compound; system; functional; remark; intrinsic coercive field for forward switching, from the steepest slope of the energy path [MV/cm]; intrinsic coercive field from max. dE/dP along the path, backward switching [MV/cm]
Ge-doped polar orthorhombic Hf0.5Zr0.5O2 (Pca2₁) with Ge on 6.25% of cation sites; stress-free, one Hf15Zr15Ge2O64 SQS, homogeneous ferroelectric reversal, oxygen shifting across the cation planes via the Pbcm phase; GGA-PBEsol; "the same calculation in r2SCAN+rVV10 missed its lab check; real films switch at far lower fields"; 17.5; 17.6